Computed values

Crystal	Space group	Method	Result
ordered ZnSe₀.₇₅S₀.₂₅	R3m, rhombohedral	DFT (r2SCAN)	density 5.02 g/cm³; energy above competing phases 9 meV/atom; cohesive energy 2.93 eV/atom
ordered Cd₀.₈Zn₀.₂S	R3m, rhombohedral	DFT (r2SCAN)	density 4.64 g/cm³; energy above competing phases 24 meV/atom; cohesive energy 2.87 eV/atom
Cs3Te2Se2	P-1	r²SCAN+rVV10	density 4.54 g/cm³; energy above competing phases 104 meV/atom; cohesive energy 2.78 eV/atom; states at Fermi level 0.70 per eV per atom
WMo2O6	P21/c	r²SCANh	density 7.98 g/cm³; energy above competing phases 12 meV/atom
Ta₃LiO₈	C2/c, monoclinic	r²SCAN+rVV10	density 8.29 g/cm³; energy above competing phases -9 meV/atom; cohesive energy 7.20 eV/atom
ZnBa₃O	Pm3̄m, cubic	DFT (r2SCAN)	density 5.02 g/cm³; energy above competing phases 58 meV/atom; cohesive energy 3.22 eV/atom; states at Fermi level 0.51 per eV per atom
Co₂P₅O₁₅	P2/c, monoclinic	r²SCAN+U	density 3.20 g/cm³; energy above competing phases 29 meV/atom; states at Fermi level 0.22 per eV per atom
AlFe₂Tb	P3̄m1, trigonal	DFT (r2SCAN)	density 7.33 g/cm³; energy above competing phases 65 meV/atom; states at Fermi level 0.60 per eV per atom
Mo₂RuSe₄	P1, triclinic	r²SCAN+rVV10	density 6.84 g/cm³; energy above competing phases 44 meV/atom; cohesive energy 4.83 eV/atom
Pd2InAs	P21/c	DFT (r2SCAN)	density 9.35 g/cm³; energy above competing phases 15 meV/atom; cohesive energy 3.85 eV/atom; states at Fermi level 0.25 per eV per atom
ThCr2Si2-type Pd₂SrSb₂	I4/mmm, tetragonal	DFT (r2SCAN)	density 7.59 g/cm³; energy above competing phases 13 meV/atom; cohesive energy 3.82 eV/atom; states at Fermi level 0.36 per eV per atom
MgNd₂	Cmcm, orthorhombic	r²SCAN+rVV10	density 5.53 g/cm³; energy above competing phases 3 meV/atom; states at Fermi level 0.98 per eV per atom